r2SCAN meta-GGA run on Cs2 F6 Na1 Ti1 (Fm-3m, cubic) finished: magnetic moment = 0.10 μB per atom